DFT results

nitrogen–scandium neutral-atom pair in isolation, zero of energy at infinitely separated atoms, lowest electronic state obtained / scalar-relativistic ωB97M-V (remark: not checked against measurements) / pair potential V(r) at r = 0.35 Å 943.5 eV / pair potential V(r) at r = 0.4 Å 684.5 eV / pair potential V(r) at r = 0.45 Å 512.0 eV / pair potential V(r) at r = 0.6 Å 216.3 eV / pair potential V(r) at r = 0.7 Å 119.2 eV / pair potential V(r) at r = 0.8 Å 65.06 eV
gaseous SnCl3(OSiH3) / PBE0-D3(BJ) / r(Sn-Cl) between the central atom and the ligand 2.289 Å / r(Sn-O) between the central atom and the ligand 1.920 Å / intrinsic atomic orbital charge on the central Sn 1.46 e / q_Bader(Sn), central atom 2.20 e
perovskite SrTiO3 with 1 La for Sr and 1 Al for Ti in 4 formula units, lowest arrangement found, (001) film at +3% biaxial strain, space group P1, pseudocubic axes a ≤ b, single domain at 0 K and fixed strain / DFT-PBEsol (remark: the same calculation in r2SCAN+rVV10 missed its lab check; for one orientation of the dopants; the cell is polar, so this may be a frozen ferroelectric's response; r2SCAN+rVV10 missed a lab check of how strain shifts anatase's soft mode; omits the quantum motion that keeps real SrTiO3 non-polar) / change in out-of-plane polarization from 0 to 1 MV/cm, for the softer sign of the field 4.31 μC/cm² / stored energy density at an out-of-plane field of 1 MV/cm in the softer direction 2.18 J/cm³
TiO₂ (rutile phase, 8-f.u. supercell, 4 Ti replaced with Zr), single SQS, zero stress, space group Cm / r2SCAN+rVV10 (remark: not checked against measurements; its symmetry isn't settled) / average bond length at the Ti sites 1.962 Å / shortest bond distance involving titanium 1.855 Å / effective coordination number of Ti 5.7 / largest Ti displacement magnitude u_max from ideal positions 0.17 Å / average bond length at the Zr sites 2.084 Å / shortest bond distance involving zirconium 2.030 Å
oxygen vacancy in amorphous indium–zinc oxide (In:Zn atomic ratio 1:2), 156-atom cell, configuration 1 / r2SCAN + transition-state theory (remark: a learned potential made the glass; not checked against measurements) / log10 of the defect diffusivity in cm²/s, charge +2, 100 °C -21.3 / log10 of the defect diffusivity in cm²/s, charge +2, 200 °C -17.0 / log10 of the defect diffusivity in cm²/s, charge +2, 300 °C -14.2 / log10 of the defect diffusivity in cm²/s, charge +2, 400 °C -12.3
a-InGaZnO₄ (6.9 OH/nm²), Zr atom (in C6H17N2OZr; bonded to 2 N and O, and to 2 O of the surface) of the adsorbed product of the step O-Zr(NEtMe)3* + H2O → O-Zr(NEtMe)2(OH)* + HNEtMe (earlier: Zr(NEtMe)4 binds at O-H and loses NEtMe as HNEtMe), adsorption density 0.86 nm⁻² / PBEsol ΔSCF on r2SCAN+rVV10 geometries (remark: its lab check passed, but had no case like this; one small patch, and a learned potential made the glass; the surface is metastable, as it has a lower form; its calibration, in a metal, may not carry over; the product may have lower forms; less sure for a transition metal in a compound) / zirconium 3d5/2 ionisation energy referred to the adsorbate-free surface's vacuum level after calibration against a single measured line 185.43 eV
TaF₅ on θ = 0.25 ML O (hcp hollows, 2×2) on Ru(0001), adsorbed as the whole molecule, 0.99 per square nanometre / vdW-DF2 (remark: not checked against measurements; counts from the monomer, though the vapour can be largely dimers) / energy of adsorption, negative when adsorption is favorable -1.27 eV
hydrogenated amorphous silicon carbonitride (SiCN:H) with 21% H (modelled as Si46N32C26H28), reaction Si-H + HF → Si-F + H2 of one molecule with one Si-H bond, at one 1.49 Å bond picked as typical, with the attacked Si bonded to H at 1.49, N at 1.87, C at 1.88 and C at 1.98 Å, and the leaving H to 1 Si / r2SCAN on r2SCAN+rVV10 geometries (remark: not checked against measurements; the glass is a bond-switching model; this glass's gap and easiest reactions may be those of defects) / pre-reactive complex energy relative to the separated reactants (free molecule and empty glass) -0.35 eV
otherwise Cl-covered Si(001)-2×1 with rebonded SB steps, reaction CH3* + H* → CH4(g) (recombinative desorption) at two neighbouring rebonded atoms at a step's foot (Ge-CH3 and Ge-H), 4.73 nm² cell / HSE06-D3(BJ)//r2SCAN+rVV10 with a ωB97M-V cluster correction (remark: not checked against measurements; a state with two lone dangling bonds may have a lower, spin-polarized form) / ΔEr to the adsorbed product state, prior to desorption 1.37 eV
O-vacancy defect in a-In-Ga-Zn-O of metal composition In:Ga:Zn = 1:3:6 (atomic), 154-atom cell, configuration 3 / DFT (r2SCAN) (remark: a learned potential made the glass; not checked against measurements) / percolation threshold energy for long-range hopping above the most stable site, charge state +2 1.53 eV
unsupported (001) nanosheet comprising 6 cationic layers of orthorhombic Pca21-Hf₀.₅Zr₀.₅O₂, polar axis: c, cation order: alternating Hf/Zr planes, NH₃ uptake per face: 2 per 26 Å² cell, face labels: by as-cut polarization / LDA on r2SCAN+rVV10 geometries (remark: not checked against measurements; the film left that phase as it relaxed, and what it became depends on the search; rough, as the bare film leaves this phase) / reaction energy per NH₃ taken up by the bare film (negative if exothermic) -1.498 eV
C solute at the bcc Mo Σ13 (510)[001] STGB, interstitial solute, areal density 1.32 nm⁻² / LAK + Landauer transport (remark: the same calculation in r2SCAN missed its lab check on pure metals' clean boundaries; may not be converged) / excess specific resistance relative to the clean boundary -0.013 fΩ m² / Sharvin-corrected specific resistance 0.612 fΩ m² / 1 − T̄ (T̄ = mean electron transmission probability) 42.2 % / area-normalised Landauer conductance, G/A 0.6893 ×10¹⁵ S/m²
gaseous LuH, name: lutetium monohydride / PBE0-D3(BJ)//ωB97X-D3(BJ) (remark: not checked against measurements) / vertical ionization potential 6.62 eV / IP_ad 6.60 eV
interstitial O in a stack of orthorhombic Hf0.5Zr0.5O2 between W(001) electrodes with 6.0 more O per nm², outer atomic plane of the electrode at interface 2, 7.5·10¹³ per square centimeter / hybrid DFT (HSE06) (remark: one site in one model) / charge state of the O atom by Bader charge partitioning -1.27 e
C DB backed by three Si atoms near the 4H-SiC(112̄0)/SiO₂ interface, d = 0.9 Å into 4H-SiC from interface 1 / hybrid DFT (HSE06) (remark: one site in one model) / total spin magnetisation in charge state +1 0.00 Bohr magnetons / shortest bond length of the C atom, to Si, charge state +1 1.843 Å / IAO charge of the C atom, charge state +1 -0.62 e
Ru₁₂Sc₂P₇ in P6̄, DFT-r2SCAN optimised crystal structure / LAK + Boltzmann transport with a constant mean free path (remark: the same calculation in r2SCAN missed its lab check; so anisotropic that a polycrystal's value can lie far from the mean) / Hall carrier density at 295 K from the absolute value of the average Hall coefficient 0.946 ×10²² cm⁻³ / Hall mobility per nm of mean free path at 295 K 2.39 cm2/V·s
gas-phase reaction MoO2(OMe)2 → MoO2(OMe) + OMe / a collision-limit estimate on ωB97M(2)//PBE0-D3(BJ) (remark: not checked against measurements) / log10 of the upper-bound first-order rate constant (s⁻¹) in the high-pressure limit at 200 °C -25.3 / log10 of the upper-bound first-order rate constant (s⁻¹) in the high-pressure limit at 300 °C -17.5 / log10 of the upper-bound first-order rate constant (s⁻¹) in the high-pressure limit at 400 °C -12.0
adsorbate-free TiN(100) paired with non-crystalline HfO₂ bearing 6.7 OH per square nanometre, initial uptake of TiCl4 with no inhibitor, p_precursor = 10 Pa / transition-state theory on r2SCAN+rVV10 (no better than guessing on published processes) (remark: this method missed its lab check on sticking probabilities; first steps on ideal surfaces, not a film's selectivity; one patch of a glass that a learned potential made; this approach missed its lab check on selectivity; uptake on HfO2 may be too high; uptake on TiN(100) may be too high) / decades of uptake selectivity, TiN(100) over HfO₂, at 150 °C 0.0 / decades of uptake selectivity, TiN(100) over HfO₂, at 250 °C 0.0 / decades of uptake selectivity, TiN(100) over HfO₂, at 350 °C 0.0
β-silicon nitride in P6₃/m, point defect C_N, N sublattice position coordinated by 3 Si atoms, mean separation 1.74 Å, total spin magnetization 1 μB (charge state 0), 0 μB (charge state -1), metastable state of the 0 defect / hybrid DFT (HSE06) (remark: such barriers missed their lab check, and real ones can be far lower) / Marcus activation energy for hole capture by the defect in charge state -1 0.44 eV
HfO₂ (polar orthorhombic Pca2₁) doped with Al on 6.25% of the cation sublattice and charge-balanced by vacancies on 1.56% of O sites, (001)-oriented film at +2% epitaxial strain, biaxial, one Hf₃₀Al₂O₆₃ special quasirandom structure, uniform switching through the t-phase / r2SCAN+rVV10 (remark: the tetragonal structure is no minimum here, so the path may pass by others) / average anion displacement during polarization switching, measured against the cations 0.416 Å / effective charge per anion over the polarisation reversal path -1.86 e
Ti-substituted Pbca Hf₀.₅Zr₀.₅O₂ (antipolar orthorhombic), Ti/(all cations) = 6.25%, polar-phase (001) in-plane lattice, ε∥ = +1%, this phase in its lowest-energy epitaxial orientation, single quasirandom Hf₁₅Zr₁₅Ti₂O₆₄ supercell / DFT (r2SCAN) (remark: not checked against measurements) / energy referenced to the polar Pca21 film -5.5 meV per formula unit
unsupported (001) nanosheet of 7 cation layers taken from the θ polymorph of Al₂O₃ (C2/m), Miller indices referred to a 11.8 × 2.9 × 5.6 Å cell, clean surface / HSE06 on r2SCAN+rVV10 geometries (remark: not checked against measurements; the k-mesh can miss a band edge) / electron affinity χ referenced to the bulk CBM on the side with the higher vacuum level 4.41 eV / EA (bulk band edge, lower-vacuum-level surface) 2.60 eV
tetragonal (P42/nmc) phase of Hf₀.₅Zr₀.₅O₂ doped with Sr on 6.25% of cation sites, with 3.12% of the O sites vacant for charge compensation, zero stress, one Hf₁₅Zr₁₅Sr₂O₆₂ special quasirandom structure (SQS) / hybrid DFT (HSE06) (remark: not checked against measurements; the tetragonal cell is distorted, and is tetragonal only on average) / pseudocubic lattice parameter, shortest axis 5.112 Å / intermediate edge length of the pseudocubic cell 5.124 Å / max(apc, bpc, cpc) 5.178 Å
acidic Si–C hydrolysis (cluster: SiF₃-CH₃, model for: low-k SiCOH, etchant: aq. H₃O⁺), no further explicit waters, etchant at 1 mol/L, direct path with no adduct / DLPNO-CCSD(T)/CBS//B3LYP-D4 plus ωB97M-V/SMD solvation (remark: this method missed its lab check; with so few waters the separated reactants lie too high, so the etchant seems too reactive) / ΔG‡(25 °C, largest rise from reactants or any earlier minimum) 199.8 kJ mol⁻¹ / log10 k (Eyring, per bond, k in s⁻¹, 25 °C, 1 M etchant) -22.2
Cu (copper) in Fm3̄m, free-standing (100) nanofilm (thickness 1.07 nm), 6-atomic-layer slab, ordered O adsorption on the top side at a coverage of 7.8 × 10¹⁴ atoms/cm², conduction along [001] at 300 K / PBEsol on rescaled r2SCAN geometries (remark: not checked against measurements) / Sharvin conductance per width GSh/W at a Fermi-level offset of -0.2 eV 10.7 G₀/nm / Sharvin conductance per width GSh/W at a Fermi-level offset of -0.1 eV 10.8 G₀/nm / Sharvin conductance per width GSh/W at a Fermi-level offset of +0.1 eV 11.5 G₀/nm / Sharvin conductance per width GSh/W at a Fermi-level offset of +0.2 eV 10.5 G₀/nm
monoclinic hafnium oxide, Hᵢ-Zr_Hf, spin-polarized, total moment 0 μB at charge state +1 and 1 μB at charge state 0 / DD-r2SCAN (remark: one charge is never the lowest (negative U); from an extrapolated curve; such barriers missed their lab check, and real ones can be far lower) / classical electron capture barrier at charge +1 from the configuration coordinate diagram 0.00 eV / Marcus electron-capture barrier, q = +1 0.00 eV
NH2 adsorbed on amorphous Si2N2O with 1.7 NH2, 3.4 OH and 3.4 NH per nm², coverage 0.85 per nm², intact / HSE06-D3//r2SCAN+rVV10 (remark: not checked against measurements; one small patch, and a learned potential made the glass; the surface is metastable, as it has a lower form; a bond of the surface opens) / energy of adsorption, negative when adsorption is favorable -1.33 eV
SiGe (F-43m) with In on 0.926% of the Si sites (2.2×10²⁰ cm⁻³), ordered alloy, periodic array of neutral dopants, at the undoped r2SCAN lattice, no spin-orbit coupling / DFT (r2SCAN) (remark: not checked against measurements) / scattering potential of the dopant for valence band holes (product of cell volume and r.m.s. matrix element, wave vector change 0.38 Å⁻¹, 0.14 eV from the band edge) 150 eV Å³
cubic yttrium oxide in Ia3̄, point defect F_O, charge 0, spin 1/2, about C1 symmetry, nucleus: O with 4 Y at 2.22 to 2.29 Å, 2.22 Å from the atom with the most spin / PBEsol on HSE06 geometries (remark: this charge is never the stable one) / isotropic hyperfine parameter a for ¹⁷O -11.4 MHz / A_dip(¹⁷O) (A∥ = A_iso + 2A_dip) -2.32 MHz / ¹⁷O nuclear quadrupole coupling e²Qq/h -0.96 MHz / net unpaired spin inside the atomic Voronoi polyhedron 0.051 electrons
Cl on O's site in amorphous Ga-Zn oxide (Ga:Zn = 2:1), at an O site originally bonded to Ga at 1.86 Å, Ga at 1.92 Å, Ga at 2.02 Å / DD-PBE0 (remark: a learned potential made the glass; not checked against measurements; one site in one model) / O-vacancy filling reaction energy vs. ½Cl₂ (q_empty = 0, q_filled = +1, EF at CBM, favorable below zero) -1.27 eV / O-vacancy filling reaction energy vs. ½Cl₂ (q_empty = +2, q_filled = +1, EF at CBM, favorable below zero) -2.74 eV
adsorbate-free TiN(100) paired with non-crystalline Al₂O₃ bearing 7.2 OH per square nanometre, initial uptake of Mo(C6H6)2 after the inhibitor acetic acid (100 Pa; a full layer wherever it stays), p_precursor = 10 Pa / transition-state theory on r2SCAN+rVV10 (no better than guessing on published processes) (remark: this method missed its lab check on sticking probabilities; first steps on ideal surfaces, not a film's selectivity; one patch of a glass that a learned potential made; the slab has a lower form; this approach missed its lab check on selectivity; uptake on Al2O3 is rough; uptake on TiN(100) is rough) / decades of uptake selectivity, TiN(100) over Al₂O₃, at 150 °C -24.1 / decades of uptake selectivity, TiN(100) over Al₂O₃, at 250 °C -20.0 / decades of uptake selectivity, TiN(100) over Al₂O₃, at 350 °C -17.1
single Co adatom supported on a WSe₂ monolayer sheet / rev-vdW-DF2 (remark: the same calculation in r2SCAN+rVV10 missed its lab check on metal adatoms) / adatom adsorption energy E_ads (gas-phase atom as zero, negative if bound) -2.075 eV